Calculated properties

Task: estimate the vdW-DF-C09 result for V (Im-3m).
Answer: DOS within ~0.2 eV of E_F 1.707 states/eV per atom and avg. Fermi velocity v_F 4.088 10⁵ m/s

Q: What does r²SCAN give for Ru2GaBi (P21)?
A: The DOS within ~0.2 eV of E_F is 0.630 states/eV per atom.

Task: estimate the GGA-PBEsol result for ordered Zr0.5Ti0.5N (P4/mmm).
Answer: DOS within ~0.2 eV of E_F 0.400 states/eV per atom and avg. Fermi velocity v_F 7.581 10⁵ m/s

Task: estimate the WC result for the B2 RhIn (110) surface (13.5 Å film).
Answer: DOS within ~0.2 eV of E_F 0.383 states/eV per atom

Task: estimate the GGA-PBE result for the ordered Hf0.5Zr0.5N (11-20) surface (P-6m2) (7.9 Å film).
Answer: DOS within ~0.2 eV of E_F 0.541 states/eV per atom

Q: What does GGA-PBEsol give for the (110) surface of ThGe2 (I41/amd) (4.3 Å film)?
A: The DOS within ~0.2 eV of E_F is 0.770 states/eV per atom.

Q: What does vdW-DF-C09 give for the PtNi2 (100) surface (Immm) (6.7 Å film)?
A: The DOS within ~0.2 eV of E_F is 1.668 states/eV per atom, the spin polarization near E_F is -68.16 % and the maximum spin magnetic moment on a single atom is 0.846 μ_B.

Task: estimate the WC result for the PtSn4-type IrSn4 (110) surface (8.4 Å film).
Answer: DOS within ~0.2 eV of E_F 0.475 states/eV per atom

Task: estimate the WC result for the (110) surface plane of tetrataenite (NiFe) (8.9 Å film).
Answer: DOS within ~0.2 eV of E_F 0.906 states/eV per atom, spin polarization near E_F -61.18 % and maximum spin magnetic moment on a single atom 2.951 μ_B

Task: estimate the GGA-PBEsol result for the TaVN2 (11-20) surface (P-6m2) (7.1 Å film).
Answer: DOS within ~0.2 eV of E_F 0.413 states/eV per atom and spin polarization near E_F -9.06 %

Task: estimate the r²SCAN+D4 result for a sheet of Bi2Te3-type In2Te3 (R-3m) (3 layers).
Answer: DOS within ~0.2 eV of E_F 0.258 states/eV per atom

Task: estimate the r²SCAN result for the D0a NbNi3 (100) surface (4.3 Å film).
Answer: DOS within ~0.2 eV of E_F 0.798 states/eV per atom

Q: What does GGA-PBEsol give for RhB (P63/mmc)?
A: The DOS within ~0.2 eV of E_F is 0.132 states/eV per atom.

Q: What does GGA-PBE give for the Ti3Nb2N5 (001) surface (Immm) (7.6 Å film)?
A: The DOS within ~0.2 eV of E_F is 0.486 states/eV per atom.

Q: What does DFT-LDA give for a freestanding sheet of MoTe2 (P21/m) (2 layers) (remark: doubtful: the average over energy may be far from the value at the Fermi level itself, and can even change the other way)?
A: The DOS within ~0.2 eV of E_F is 0.272 states/eV per atom.

Task: estimate the r²SCAN result for the Ta6Mo (001) surface (C2/m) (7.2 Å film).
Answer: DOS within ~0.2 eV of E_F 0.979 states/eV per atom

Q: What does GGA-PBEsol give for Ni2Au (C2/m)?
A: The DOS within ~0.2 eV of E_F is 1.556 states/eV per atom, the spin polarization near E_F is -74.43 % and the maximum spin magnetic moment on a single atom is 0.663 μ_B.

Q: What does PBEsol+D3(BJ) give for the CdAl (10-10) surface (R-3m) (4.3 Å film) (remark: doubtful)?
A: The DOS within ~0.2 eV of E_F is 0.458 states/eV per atom.

Task: estimate the GGA-PBE result for TiSe (Pnma).
Answer: DOS within ~0.2 eV of E_F 0.521 states/eV per atom

Task: estimate the GGA-PBEsol result for a (10-10)-oriented film of AlCu (about 7 Å thick ({211} on the underlying cubic axes), with Ru for the outermost Cu).
Answer: DOS within ~0.2 eV of E_F 0.442 states/eV per atom

Task: estimate the DFT-LDA result for the Ta2VC3 (001) surface (Immm) (18.3 Å film).
Answer: DOS within ~0.2 eV of E_F 0.514 states/eV per atom

Task: estimate the PBEsol+D3 result for the AuCuSb2 (10-10) surface (P-3m1) (11.1 Å film) (remark: doubtful).
Answer: DOS within ~0.2 eV of E_F 0.311 states/eV per atom

Q: What does r²SCAN+SOC give for the (11-20) surface of θ-TaN (P-6m2) (13.3 Å film)?
A: The DOS within ~0.2 eV of E_F is 0.340 states/eV per atom.

Task: estimate the GGA-PBEsol result for the Sb2InP3 (11-20) surface (P-6m2) (9.2 Å film).
Answer: DOS within ~0.2 eV of E_F 0.319 states/eV per atom